Computed values

Calculations on interstitial Be at the Frank partial of interstitial type in Si in Fd-3m (Burgers vector 1/3⟨111⟩, line along ⟨110⟩, fault plane (111), core structure: 5/7 ring, with every atom fourfold, one defect per 15.4 Å of line) with DFT-r2SCAN yield a distance from Be to its nearest atom (in the bulk, charge +1) of 2.29 Å, a Löwdin charge of Be (in the bulk, charge +1) of 1.52 e and a Hirshfeld moment of Be (in the bulk, charge +1) of 0.21 μB. Calculations on one excess Be atom in organosilicate low-k dielectric (SiCOH) with 1/4 of bridges as CH2 (charge +1, mean over cells' lowest sites) with DFT-r2SCAN (remark: this method missed its lab check; the glass is a bond-switching model) yield a distance from Be to its nearest atom of 1.50 Å. With DFT-r2SCAN, we obtain for interstitial Be in a-SiN:H with 20 at.% H (charge +2, mean over cells' lowest sites) (remark: this method missed its lab check; the glass is a bond-switching model) a distance from Be to its nearest atom of 1.59 Å.